With r2SCAN ΔSCF on r2SCAN+rVV10 geometries, we obtain for a surface Hf atom (bonded to 4 F and 4 O; 2.2 Å below the adsorbate-free surface's top heavy atom) beside intact adsorbed MoF6 on fluorinated monoclinic HfO2(-111), with 18.3 F per nm² (coverage 0.76 per nm²) (remark: its lab check passed, but had no case like this; the surface is metastable, as it has a lower form; a bond of the surface opens; less sure for a transition metal in a compound) a Hf 4f7/2 binding energy shift relative to the substrate peak of 1.02 eV, a Hf 4f7/2 core-level shift excluding final-state screening, relative to the same line of the substrate of 0.68 eV and a Hf 4f7/2 XPS shift due to final-state effects, measured from the substrate's own peak of 0.34 eV.

Calculations on a Zn atom (bonded to 4 O; 2.06 Å from the defect) at an O vacancy (charge +2; the missing O was bonded to 1 Ga and 2 Zn; nearest metals Zn at 2.1 Å, Zn at 2.1 Å, Ga at 2.5 Å, Zn at 2.9 Å and Zn at 3.3 Å) in amorphous ternary oxide containing gallium and zinc in a mole ratio of 1 to 2 with r2SCAN (remark: not checked against measurements; a learned potential made the glass; includes a lasting rearrangement of the glass; without the cell's charged background, about 0.2 eV higher per unit of positive charge; with the core hole its sign may differ) yield an initial-state Zn 1s core-level shift (CLS) from the mean Zn binding energy in the defect-free film of 0.06 eV and a change in the atom's initial-state Zn 1s binding energy on introducing the defect of 0.12 eV.

With r2SCAN on HSE06 geometries, we obtain for La-site Co in hexagonal lanthana (charge +2, spin 3, about Cs symmetry, nucleus: La with 7 O at 2.32 to 2.69 Å, 5.98 Å from the atom with the most spin) (remark: hardly checked against measurements for such a metal; a lower, rearranged state exists; the isotropic part lacks core polarization) an A_iso(¹³⁹La) of 0.75 MHz and a lanthanum-139 axial hyperfine parameter b (with A∥ = a + 2b) of 5.13 MHz.

Calculations on the reaction Si-N + HCl → Si-Cl + H-N of one molecule with one Si-N bond in glassy Hf2Si2O5N2 (at one 1.7 Å bond picked for a low transition state, with the attacked Si bonded to 3 O and 1 N, and the leaving N to 2 Si and 2 Hf at angles of 88°, 121° and 142° to the bond, at the transition state) with r2SCAN+rVV10 (remark: a learned potential made the glass; the highest of 2 saddles; the attacked bond doesn't fully break) yield a ν_imag (rest of the glass frozen) of 259 1/cm, a Si–N distance for the scissile bond (attacked to departing atom) of 1.74 Å, a Si–Cl distance (attacked atom to the molecule's Cl) of 2.88 Å, a distance between the attacking molecule's chlorine and the transferring hydrogen of 1.42 Å and a leaving N–transferred H separation of 1.46 Å.

With optB88-vdW//rev-vdW-DF2, we obtain for the reaction SiH4* + Cl* → SiH3* + HCl* on Si-terminated NbSi2(10-12) precovered with 9.1 Cl per nm² (1.53 nm² cell) (remark: the same calculation in rev-vdW-DF2 missed its lab check on clean surfaces' barriers; the surface itself rearranges; an adsorbed state may be short-lived; the layer rearranges into a higher form than its reference, and a lower one may exist; the layer has a lower arrangement that the search missed; the barrier may be too high, as the path starts above the reactants' lowest state; the search may have missed a lower arrangement of the layer; may include a further rebuilding of the surface) an activation barrier with respect to the separately adsorbed reactants of 3.09 eV.

Calculations on interstitial Zn at the core of the 90° Shockley partial dislocation with As core atoms in aluminum arsenide (F-43m) (Burgers vector 1/6⟨112⟩, line along ⟨110⟩, glide plane (111), core structure: glide set, with the double-period reconstruction, one defect per 16.1 Å of line) with HSE06 on r2SCAN geometries (remark: not checked against measurements; includes the potential of a charged line, which depends on the cell) yield an ε(0/-2) − E_VBM,bulk at the core of 0.82 eV.

With RPBE//rev-vdW-DF2, we obtain for the reaction 1/3 AlH3(N(CH3)3)(g) + 1/2 [RhCl(CO)2]2(g) → Rh(s) + 1/3 AlCl3(g) + 1/3 N(CH3)3(g) + 2 CO(g) + 1/2 H2(g) (remark: this method missed its lab check, putting depositions too far uphill) an electronic energy change of the reaction, ΔE of 0.67 eV, a Δ_rG at 200 °C, p_i = 1 bar for every gas of -0.99 eV, a Δ_rG at 300 °C, p_i = 1 bar for every gas of -1.30 eV and a Δ_rG at 400 °C, p_i = 1 bar for every gas of -1.61 eV.

Calculations on C_O + H near the interface of amorphous HfO2 on amorphous InGaZn4O7 (depth in a-InGaZn4O7 = 3.7 Å, relative to interface 1) with TASK (remark: one site in one model; a metastable level in HSE06; the glass itself may hold the carrier; includes a wider rearrangement of the stack; the same calculation in HSE06 missed its lab check) yield a trap energy E_T − E_V for the +4/+3 transition, with respect to the a-InGaZn4O7 valence band of 0.69 eV.

Calculations on the ligand transfer F* + Zn(CH3)2 → CH3* + ZnF(CH3), which hands CH3 to a top In atom (originally bonded to 6 F) on InF3(01-12) (1.17 nm² cell) with HSE06-D3(BJ)//r2SCAN+rVV10 (remark: r2SCAN+rVV10 missed its lab check on barriers; a barrierless path may exist; a lower path may exist; the saddle may be that of another motion) yield an energy barrier from the adsorbed state of -0.03 eV, an E_TS − E_separated reactants of -0.33 eV and a reverse barrier from the adsorbed products of 0.95 eV.

Calculations on a Ca vacancy in alpha-calcium fluoride (M_tot = 1 μ_B at q = -1, M_tot = 0 μ_B at q = -2) with r2SCAN (remark: this method missed its lab check) yield a (1-/2-) double acceptor level above the valence band of 0.89 eV and a (1-/2-) double acceptor level below the conduction band of 7.14 eV.

Calculations on the reaction Sn-O + HCl → Sn-Cl + H-O of one molecule with one Sn-O bond in glassy SnO2 (for one representative 2.05 Å Sn–O bond, attacked Sn coordinated by 6 O, leaving O by 3 Sn, at 102° and 130° to the breaking bond) with r2SCAN+rVV10 (remark: a learned potential made the glass; other bonds change too; the molecule falls apart with no barrier; includes a lasting rearrangement of the glass) yield a ZPE(products) − ZPE(free reactant molecule) − ZPE(empty glass) of 0.17 eV.

Calculations on Mg on Pt's site at the 1/2⟨110⟩ 60° dislocation in Pt (Fm-3m) (Burgers vector 1/2⟨110⟩, line along ⟨110⟩, glide plane (111), one defect per 8.3 Å of line) with PBEsol (remark: the same calculation in r2SCAN missed its lab check in other metals) yield a dislocation binding energy E_b (E_b > 0 means attraction) of 0.08 eV.

With RPBE//rev-vdW-DF2, we obtain for H2 adsorbed on Al-terminated Al3Ti(110) precovered with 11.4 Cl per nm² (1.4 nm² cell) (remark: the layer has a lower arrangement that the search missed; may include a further rebuilding of the surface; a rough estimate, and no saddle) a penetration barrier through the adlayer, relative to the gas-phase molecule of 1.62 eV.

With RPBE on r2SCAN geometries, we obtain for Si-site K in titanium monosilicide (Pnma) (remark: not checked against measurements) a dissolution energy of K with elemental bulk K and Si as reference states of 6.89 eV.

Calculations on a Mo atom (in ClMoO2; bonded to 2 O and Cl, and to 2 O of the surface) of reacted MoO2Cl2 (split into ClMoO2 (on O and Zr) and Cl (on Zr)) on clean monoclinic ZrO2(001) slab (areal coverage of 0.93 per square nanometer) with r2SCAN ΔSCF on r2SCAN+rVV10 geometries (remark: not checked against measurements; the surface is metastable, as it has a lower form; other products may be lower; less sure, as electrons probably drifted into a level that the hole pulls down; less sure for a transition metal in a compound) yield a binding-energy shift ΔE_B of the Mo 3d5/2 level from that of Mo bound to 2 O and 2 Cl in gaseous MoO2Cl2 of -1.30 eV and a final-state (relaxation) contribution to the Mo 3d5/2 binding-energy shift vs Mo bound to 2 O and 2 Cl in gaseous MoO2Cl2 of -1.97 eV.

Calculations on the He–vacancy complex in aluminum (Fm-3m) with PBEsol on rescaled r2SCAN geometries (remark: not checked against measurements) yield a base-10 logarithm of the number of vacancies per host atom needed to bind half of the helium atoms at 100 °C of -32.6, a base-10 logarithm of the number of vacancies per host atom needed to bind half of the helium atoms at 400 °C of -18.1 and a base-10 logarithm of the number of vacancies per host atom needed to bind half of the helium atoms at 800 °C of -11.2.

Calculations on an O atom (bonded to 1 In, 2 Ga and 1 Zn; to 1 In and 2 Ga without the defect; 3.35 Å from the defect) at an O vacancy (charge 0; the missing O was bonded to 1 In and 2 Zn; nearest metals Zn at 1.8 Å, In at 1.8 Å, Zn at 1.8 Å, In at 3.4 Å and In at 3.4 Å) in amorphous indium gallium zinc oxide with an atomic ratio of In:Ga:Zn = 1:3:2 with r2SCAN (remark: not checked against measurements; a learned potential made the glass; with the core hole its sign may differ) yield an initial-state O 1s core-level shift (CLS) from the mean O binding energy in the defect-free film of -0.03 eV and a change in the atom's initial-state O 1s binding energy on introducing the defect of -0.10 eV.

With rev-vdW-DF2, we obtain for H2O* + I* → HI* + OH* on Si-terminated Mo5Si3(110) (remark: not checked against measurements) an energy change of the surface reaction, each species adsorbed on its own of 0.91 eV.

Calculations on an In atom (bonded to 4 O; to 5 O without the defect; 2.19 Å from the defect) at an O vacancy (charge 0; the missing O was bonded to 2 In and 2 Ga; nearest metals Ga at 1.6 Å, In at 2.0 Å, In at 2.2 Å, Ga at 2.2 Å and Zn at 3.5 Å) in amorphous indium gallium zinc oxide with an atomic ratio of In:Ga:Zn = 2:3:1 with r2SCAN (remark: such values missed their lab check, which had only other elements; a learned potential made the glass) yield a ¹¹⁵In NQCC (C_Q) of 319 MHz and an electric-field-gradient (EFG) asymmetry η of 0.78.

With rev-vdW-DF2, we obtain for the formation of CHCHCHC* and adsorbed atomic carbon from CCHCHCHC* on iridium (111) precovered with N at an areal density of 3.9 at./nm² (surface cell area 1.03 nm²) (remark: this method missed its lab check on clean surfaces' barriers; the barrier may be too high, as the path starts above the reactants' lowest state; the saddle has no imaginary mode on a rigid slab; the layer rearranges into a higher form than its reference, and a lower one may exist) an activation barrier relative to the adsorbed reactant of 1.88 eV, a reverse barrier referenced to the products adsorbed separately of 0.65 eV and a change in apparent activation energy relative to the clean surface, both measured from the gas phase of 1.07 eV.

With RPBE on r2SCAN geometries, we obtain for interstitial W in Nb2N (P-31m) (remark: not checked against measurements) a W defect formation energy (reference: elemental bulk W) of 6.46 eV.

Calculations on an O atom (bonded to 3 Ga and 1 Zn; 3.70 Å from the defect) at an O vacancy (charge 0; the missing O was bonded to 2 Ga and 1 Zn; nearest metals Zn at 1.5 Å, Ga at 1.6 Å, Ga at 1.8 Å, Ga at 3.1 Å and Ga at 3.3 Å) in amorphous ternary oxide containing gallium and zinc in a mole ratio of 2 to 1 with r2SCAN (remark: such values missed their lab check; a learned potential made the glass) yield an oxygen-17 quadrupolar coupling C_Q of 2.22 MHz and an electric-field-gradient (EFG) asymmetry η of 0.74.

Calculations on an O atom (bonded to 2 In, 1 Ga and 1 Zn; 2.48 Å from the defect) at interstitial H (charge -1; as H on metal; nearest metals In at 1.8 Å, Zn at 2.0 Å, In at 2.6 Å, Ga at 3.0 Å and Ga at 3.2 Å) in amorphous In-Ga-Zn oxide (In:Ga:Zn = 4:1:1) with HSE06 on r2SCAN geometries (remark: such values missed their lab check; a learned potential made the glass; usually not the lowest form at this charge) yield an oxygen-17 quadrupolar coupling C_Q of -3.23 MHz.

Calculations on a Ga atom (neighbours O at 1.81, 1.84 and 1.86 Å; nearest metal Ga at 2.73 Å; 1.86 Å from the defect) with the most spin in its sphere at an O vacancy with one H 2.2 Å away (charge 0; as H on metal; the missing O was bonded to 2 Ga and 1 Zn; the metals nearest to the vacant site are Ga at 1.8 Å, Ga at 2.0 Å, Zn at 2.4 Å, Ga at 3.1 Å and Ga at 3.1 Å) in amorphous ternary oxide containing gallium and zinc in a mole ratio of 5 to 1 with LAK on r2SCAN geometries (remark: a learned potential made the glass; this form is never the stable one in HSE06) yield a s-orbital spin population in the atom's PAW sphere of 0.052 electrons, a l = 1 projected spin population in the atom's PAW augmentation sphere of 0.090 electrons and a d spin density integrated over the atom's PAW sphere of 0.017 electrons.

Calculations on the H-F pair (H_i–F_i) in bixbyite indium(III) oxide (charge +1, spin 1/2, about C1 symmetry, nucleus: H with 1 O at 0.98 Å, part of the defect, 7.64 Å from the atom with the most spin) with HSE06 (remark: the defect's images may have set the spin's place) yield a ¹H HFC A_xx (principal value of smallest magnitude) of -0.35 MHz, an intermediate-magnitude principal value of the ¹H hyperfine tensor of -0.51 MHz and a largest-magnitude eigenvalue of A(¹H) of 0.75 MHz.

Calculations on gaseous AlBr3(NCMe) (name: (acetonitrile)tribromoaluminium) with binary-encounter-Bethe (BEB) theory on Hartree-Fock orbitals with an ωB97M-V threshold (remark: this method missed its lab check) yield a maximum total ionisation cross section by electron impact of 20.5 Å².

Calculations on the reaction Ni(CH2CHCH2)2* → Ni(CH2CHCH2)* + CH2CHCH2* on Ni-terminated δ-Ni2Si(100) (axes b < a < c) with rev-vdW-DF2 (remark: this method puts whole depositions too far uphill) yield an energy change of the surface reaction, each species adsorbed on its own of -0.34 eV.

Calculations on C-site Sn in silicon carbodiimide nitride (Aea2) with r2SCAN yield a Bader charge on Sn for defect charge state q = +2 of 1.98 e, a Bader charge on Sn for defect charge state q = 0 of 1.76 e, a Bader charge on Sn for defect charge state q = -1 of 1.36 e and a Bader charge on Sn for defect charge state q = -2 of 1.11 e.

With TASK, we obtain for interstitial Si near the interface of HfO2/SiO2 on Si(001) (2.2 Å into the amorphous SiO2 from interface 2, the first interface of SiO2 with HfO2, bonded to 4 O at charge +2, bonded to 2 O at charge 0) (remark: one site in one model; includes a wider rearrangement of the stack; the defect moves or rebonds away from this site; not converged with the cell's size; its depth differs with its charge; the same calculation in HSE06 missed its lab check) a Fermi energy relative to the Si VBM at which charge states +2 and 0 are equally stable of 0.64 eV.

With r2SCAN, we obtain for a regular Si-O bond near the interface of SiO2-covered Ge(001) (1.8 Å into the amorphous SiO2 from interface 1, total charge 0, reaction: Si-O + H2 → Si-H + H-O) (remark: one path at one site in one model; may include a change elsewhere in the stack; not checked against measurements) an IS energy referenced to the separated reactants, neutral site and gas-phase H2 of -0.05 eV, a saddle-point energy relative to the neutral site and H2 at infinite separation of 2.37 eV and a final-state energy, E_FS, with the bare neutral site and H2 in the gas phase as the energy zero of 1.17 eV.

Calculations on an O atom (bonded to 1 In and 2 Ga; 2.71 Å from the defect) at an O vacancy with one H 2.3 Å away (charge -1; as H on metal; the missing O was bonded to 2 In and 2 Ga; the metals nearest to the vacant site are In at 1.8 Å, Ga at 2.2 Å, In at 2.4 Å, Ga at 2.4 Å and In at 2.8 Å) in amorphous indium gallium zinc oxide with an atomic ratio of In:Ga:Zn = 3:2:1 with HSE06 on r2SCAN geometries (remark: such values missed their lab check; a learned potential made the glass; metals trap two of the electrons, and in HSE06 such forms are almost never as stable as charge +1) yield an oxygen-17 quadrupolar coupling C_Q of 5.51 MHz.

With rev-vdW-DF2, we obtain for the band of the bend of OH bonded to Si (mixed with the Si-O stretch of OH bonded to Si; motion of the slab's own bonds; the 3rd highest in wavenumber of 3 such; 2 modes per cell) at the reacting site before the step O-H* + SiMe3(OMe) → O-SiMe2(OMe)* + CH4 on SiO2 (amorphous, surface OH: 4.1 nm⁻²) (cell area 1.5 nm²) (remark: such values missed their lab check in r2SCAN+rVV10; one small patch, and a learned potential made the glass) an intensity-weighted average harmonic wavenumber of 846 1/cm.